Simulation summary

With vdW-DF, we obtain for a (110) film of CaLaCuGa (about 10 Å thick) a calculated energy gap of 0.00 eV.
With PET-OMAD-S (machine-learned potential), we obtain for a (110) slab of MnP-type PdGe (4.5 Å film) a specific surface energy of 1.30 J m-2.
Calculations on the (010) surface of Au6In3Sb2 (P21/c) (11.3 Å film) with GGA-PBEsol yield a calculated energy gap of 0.00 eV.
Calculations on a neutral Sn interstitial in TaSn2S4Se2 (P-3m1) (36-atom cell) with r2SCAN+D3(BJ) yield a largest atomic shift in the host crystal of 0.619 Å.
With G0W0+BSE, we obtain for YCuW2O8 (P-1, no. 2) an electron–hole binding energy of the lowest direct excitonic state of 0.599 eV.
Calculations on a neutral S interstitial in CuBiHfS4 (Imma) (28-atom cell, from the pure elements) with GGA-PBEsol yield a defect formation energy of 1.20 eV.
Calculations on lutetium incorporated on the barium sublattice in Ba2LaRuO6 (P-1, no. 2) (1 in 6) with MACE-MPA-0+D3(BJ) (machine-learned potential) (remark: not the ground state) yield a substitution energy E_sub of -0.77 eV.
Calculations on iodine incorporated on the sulfur sublattice in Cu2ZnSiS2Se2 (C2, no. 5) (1 in 8) with mTASK (remark: doubtful) yield a calculated max. energy gap near E_F of 1.002 eV.
Calculations on the (100) surface of LiCl2 (P-1) (7.0 Å film) with r²SCAN yield a CBM depth below vacuum of 4.30 eV.
Calculations on a neutral sulfur antisite on the selenium site (site 1 of 7) in In4Ga4SSe7 (P1, no. 1) (32-atom cell) with r2SCAN+D3(BJ) yield an average outward displacement of the defect's nearest neighbors of -0.041 Å and a largest atomic shift in the host crystal of 0.056 Å.
Calculations on gallium incorporated on the boron sublattice (site 1 of 3) in Nb2B3 (C2/c, no. 15) (1 in 30) with rev-vdW-DF2 yield a density of electronic states g(E) within roughly 0.4 eV on either side of the Fermi level of 0.294 states/eV per atom.
With r²SCAN, we obtain for a (10-10) slab of ZrNb2CN2 (P-3m1, no. 164) (10.9 Å film) a specific surface energy of 2.31 J m-2.